crystal & system & method & remark & result \\
\hline
Ge(111) with a monolayer of H (one on each outermost Ge atom) & etch step (*Ge)SiCl3 + H2O(g) → *GeH + SiCl3(OH)(g) (H2O breaking the last Si-Ge back bond), periodic slab with a lateral area of 1.25 nm² & transition-state theory on HSE06-D3(BJ)//r²SCAN+rVV10 with a ωB97M-V cluster correction & r2SCAN+rVV10 missed its lab check on barriers & log10 reaction rate (s⁻¹ per free site, from gas, 1 Torr, 25 °C) -24.5; log10 reaction rate (s⁻¹ per free site, from gas, 1 Torr, 250 °C) -13.1; log10 reaction rate (s⁻¹ per free site, from gas, 1 Torr, 600 °C) -6.9; base-10 logarithm of the first-order rate constant in s⁻¹ for reaction of the adsorbed reactant at 25 °C -18.7; base-10 logarithm of the first-order rate constant in s⁻¹ for reaction of the adsorbed reactant at 250 °C -6.4 \\
H-Si(111) surface & reaction SnH4(g) + H* → SnH3* + H2(g) (exchange with a surface group; the molecule's Sn atom gives one of its own H atoms to the leaving group, and takes the surface's) at a surface Si atom, periodic cell with a 1.15 nm² cross section & transition-state theory on r²SCAN+rVV10 & not checked against measurements & log10 reaction rate (s⁻¹ per free site, from the gas, 1 Torr, 400 °C) -9.0; log10 reaction rate (s⁻¹ per free site, from the gas, 1 Torr, 600 °C) -5.7; log10 reaction rate (s⁻¹ per free site, from the gas, 1 Torr, 800 °C) -3.6; log10 reaction rate (s⁻¹ per free site, from the gas, 1 Torr, 1000 °C) -2.1 \\
OH-terminated α-cristobalite SiO₂(101) with 4.9 OH nm⁻² as single silanols & reaction O-SnBr3* + H2O → O-SnBr2(OH)* + HBr (co-reactant's ligand exchange; following O-H* + SnBr4 → O-SnBr3* + HBr; the grafted Sn is bonded to one O of the surface), periodic cell with a 1.63 nm² cross section & transition-state theory on HSE06-D3(BJ)//r²SCAN+rVV10 & r2SCAN+rVV10 missed its lab check on barriers; the products lie above the transition state & log10 reaction rate (s⁻¹ per free site, from the gas, 1 Torr, 100 °C) -1.9; log10 reaction rate (s⁻¹ per free site, from the gas, 1 Torr, 200 °C) -1.5; log10 reaction rate (s⁻¹ per free site, from the gas, 1 Torr, 300 °C) -1.2; log10 reaction rate (s⁻¹ per free site, from the gas, 1 Torr, 400 °C) -1.0; log10 of the first-order rate constant in s⁻¹ for barrier crossing from the adsorbed state at 100 °C -1.3; log10 of the first-order rate constant in s⁻¹ for barrier crossing from the adsorbed state at 200 °C 1.5 \\
clean α-Al₂O₃(0001) surface & etch step SF6(g) → 3 F (each on 1 Al) + SF3 (near the surface, with no covalent bond to it), where the SF3 is held as a cation (SF6 breaking its S-F bond), lateral cell area of 1.37 nm² & transition-state theory on rev-vdW-DF2//r²SCAN+rVV10 & not checked against measurements; a spin crossing wasn't calculated; the saddle may be that of another motion & log10 of the rate per empty site in s⁻¹ for gas-phase reactant at 1 Torr crossing the barrier at 25 °C 2.1; log10 of the rate per empty site in s⁻¹ for gas-phase reactant at 1 Torr crossing the barrier at 250 °C 3.0; log10 of the rate per empty site in s⁻¹ for gas-phase reactant at 1 Torr crossing the barrier at 600 °C 3.7; log10 of the first-order rate constant in s⁻¹ for reaction of the adsorbed reactant at 25 °C 8.4; log10 of the first-order rate constant in s⁻¹ for reaction of the adsorbed reactant at 250 °C 11.0 \\
β-Si₃N₄(0001) substrate with reactive-site densities of 6.0 NH₂/nm² and 6.0 NH/nm² & reaction Fe(CO)5 → Fe(CO)4* + CO (neutral ligand's displacement), 1.50 nm² slab cell & transition-state theory on HSE06-D3(BJ)//r²SCAN+rVV10 & not checked against measurements & base-10 logarithm of the per-site rate (s⁻¹, per free site) of barrier crossing from the gas at 1 Torr and 100 °C -14.2; base-10 logarithm of the per-site rate (s⁻¹, per free site) of barrier crossing from the gas at 1 Torr and 200 °C -10.9; base-10 logarithm of the per-site rate (s⁻¹, per free site) of barrier crossing from the gas at 1 Torr and 300 °C -8.7; base-10 logarithm of the per-site rate (s⁻¹, per free site) of barrier crossing from the gas at 1 Torr and 400 °C -7.1; log₁₀ of the first-order rate constant for reaction from the adsorbed state, in s⁻¹, at 100 °C -8.1; log₁₀ of the first-order rate constant for reaction from the adsorbed state, in s⁻¹, at 200 °C -3.6 \\
otherwise H-covered diamond(111) & reaction B(CH3)3(g) → B(CH3)2* + CH3* (dissociative adsorption) at two neighbouring top atoms (bare C and bare C), 0.88 nm² cell & transition-state theory on ωB97M-V//r²SCAN+rVV10 & r2SCAN+rVV10 missed its lab check on barriers; a spin crossing wasn't calculated; a structure isn't fully relaxed; its electronic state is in doubt & base-10 logarithm of the per-site rate (s⁻¹, per free site) of barrier crossing from the gas at 1 Torr and 700 °C 0.5; base-10 logarithm of the per-site rate (s⁻¹, per free site) of barrier crossing from the gas at 1 Torr and 900 °C 0.3; base-10 logarithm of the per-site rate (s⁻¹, per free site) of barrier crossing from the gas at 1 Torr and 1100 °C 0.2 \\
bare Si0.5Ge0.5(100), with buckled dimers (p(2×2)) & etch step CH3F(g) → CH3 (on 1 Ge) + F (on 1 Si) (CH3F breaking its C-F bond), 1.22 nm² cell & transition-state theory on HSE06-D3(BJ)//r²SCAN+rVV10 & not checked against measurements; one random arrangement of the alloy & log10 reaction rate (s⁻¹ per free site, from gas, 1 Torr, 25 °C) 2.0; log10 reaction rate (s⁻¹ per free site, from gas, 1 Torr, 250 °C) 2.1; log10 reaction rate (s⁻¹ per free site, from gas, 1 Torr, 600 °C) 2.4; base-10 logarithm of the first-order rate constant in s⁻¹ for reaction of the adsorbed reactant at 25 °C 7.5; base-10 logarithm of the first-order rate constant in s⁻¹ for reaction of the adsorbed reactant at 250 °C 9.6; base-10 logarithm of the first-order rate constant in s⁻¹ for reaction of the adsorbed reactant at 600 °C 10.8 \\
(011̄2) facet of InF₃ & ligand transfer F* + SiCl4 → Cl* + SiFCl3, which hands Cl to a top In atom (originally bonded to 6 F; already with 2 Cl in place of as many F), lateral cell area of 1.17 nm² & transition-state theory on RPBE//r²SCAN+rVV10 & r2SCAN+rVV10 missed its lab check on barriers; a higher saddle may lie on the way; the saddle covers only a later part of the step & log10 of the rate per empty site in s⁻¹ for gas-phase reactant at 1 Torr crossing the barrier at 150 °C -25.6; log10 of the rate per empty site in s⁻¹ for gas-phase reactant at 1 Torr crossing the barrier at 250 °C -20.4; log10 of the rate per empty site in s⁻¹ for gas-phase reactant at 1 Torr crossing the barrier at 350 °C -16.9 \\